isolated Ni⁰–Sn⁰ atom pair, lowest potential curve found, separated-atom asymptote set to zero by scalar-relativistic LDA (remark: not checked against measurements) => V(r = 1.3 Å) 35.50 eV, V(r = 1.4 Å) 21.03 eV, V(r = 1.5 Å) 11.48 eV, V(r = 1.6 Å) 5.332 eV, V(r = 1.8 Å) -1.063 eV, V(r = 2 Å) -3.447 eV
isolated Cu⁰–Zr⁰ atom pair, lowest potential curve found, separated-atom asymptote set to zero by scalar-relativistic r2SCAN (remark: not checked against measurements; r2SCAN's free Zr atom has a configuration that isn't the lowest in CCSD(T)) => V(r = 1.5 Å) 9.988 eV, V(r = 1.6 Å) 5.769 eV, V(r = 1.8 Å) 1.247 eV, V(r = 2 Å) -0.887 eV, V(r = 2.2 Å) -1.807 eV